DFT results

tetragonal Co₂PdAl₃ (space group P4/mmm), (110) face, slab thickness = 7.9 Å
functional: DFT (PBEsol)
net magnetic moment: 0.14 μB/atom

monoclinic In₂Ga₂S₃Se (space group Cm), free-standing 2D crystal, layer count 1
functional: HSE06+D3
cleavage energy: 0.19 J/m2

Mo2Zn (space group P-3m1), (10-10) surface, 11.5 Å film
functional: DFT (LDA)
density of states within about 0.2 eV of the Fermi level: 0.771 states/eV per atom

Ti8Al2C3NO2 (space group Cm)
functional: MACE-MPA-0 (machine-learned potential)
bulk modulus: 149 GPa

monoclinic La₂PdZn (space group P2₁/m), Mg_Zn, 1 out of 8
functional: DFT (PBEsol)
substitution energy: 0.71 eV

Y4PdNi (space group C2/c)
functional: DFT (PBEsol)
volume: 24.5 Å³/atom

rutile-type silicon(IV) oxide, Pt_Si, 1 out of 16
functional: DFT (PBEsol)
substitution energy: 7.61 eV

orthorhombic BaCdO₂ (space group Pnma), (001) face, slab thickness = 6.0 Å
functional: optB88-vdW
ionization energy: 5.09 eV

BeCd2SeTe2 (space group I-4m2), (100) surface, 10.6 Å film
functional: hybrid DFT (HSE06)
electron affinity: 3.52 eV

monoclinic CaMg₅AlGa (space group C2/c)
functional: DFT (LDA)
remark: doubtful: it includes the strain energy of another functional's geometry
formation energy: -0.12 eV/atom

tetragonal NbNiSi (space group P4/nmm)
functional: MACE-MPA-0 (machine-learned potential)
volume: 13.8 Å³/atom

trigonal Mo₂VSnS₈ (space group P3m1), In_Mo (site 1 of 2), 1 out of 6
functional: vdW-DF-cx
remark: doubtful: it includes the strain energy of another functional's geometry
substitution energy: 4.15 eV

orthorhombic TaW₃S₆Se₂ (space group Pmm2), As_Se, 1 out of 4
functional: OFR2
density of states within about 0.4 eV of the Fermi level: 0.273 states/eV per atom

tetragonal copper(II) aluminate (space group I4₁/amd), Ge_Al, 1 out of 8
functional: DFT (PBEsol)
density of states within about 0.4 eV of the Fermi level: 0.472 states/eV per atom
spin polarisation near the Fermi level: -70.32 %
net spin moment of the cell: 3 μB
largest spin moment on one atom: 0.541 μB

orthorhombic CsKZnSn (space group Ama2)
functional: DFT (LDA)
mean electron effective mass: 0.21 m_e

monoclinic Ba₃Zn₂Ge₄ (space group C2/m), (001) face, slab thickness = 8.9 Å
functional: hybrid DFT (HSE06)
calculated band gap: 0.00 eV

Ca2ZnCdP2 (space group P2/m)
functional: r2SCAN0
calculated band gap: 2.20 eV

trigonal AcScTeO₆ (space group P312)
functional: DFT (PBEsol)
remark: without LO-TO splitting
highest zone-center phonon frequency: 674 cm-1

LiYCu₂P₂, (101̄0) slab, with a thickness of about 14 Å
functional: hybrid DFT (HSE06)
density of states within about 0.2 eV of the Fermi level: 0.046 states/eV per atom

tetragonal V₅MoFe₄ (space group P4/mmm), (110) face, slab thickness = 6.2 Å
functional: DFT (r2SCAN)
remark: doubtful
surface energy: 2.46 J/m2

TbNiSb2 (space group P4/nmm)
functional: DFT (PBEsol)
lattice constant a: 4.296 Å
lattice constant c: 9.229 Å
density: 8.992 g/cm³
mean distance to the nearest neighbour: 2.793 Å
shortest distance between two atoms: 2.533 Å

Co2PtNiCu4 (space group P3m1), (11-20) surface, 6.4 Å film
functional: optB88-vdW
density of states within about 0.2 eV of the Fermi level: 1.025 states/eV per atom
spin polarisation near the Fermi level: -53.92 %
largest spin moment on one atom: 1.853 μB

trigonal Hf₂SnSSe₅ (space group P3m1), Zr_Sn, 1 out of 4
functional: r2SCAN+rVV10
calculated widest gap near the Fermi level: 0.253 eV
calculated gap between filled and empty levels: 0.253 eV

tetragonal Co₂ZnGe (space group P4/mmm), (110) face, slab thickness = 4.0 Å
functional: DFT (r2SCAN)
mean distance to the nearest neighbour: 2.497 Å
distance between the film's outermost nuclei: 2.864 Å
shortest distance between two atoms: 2.484 Å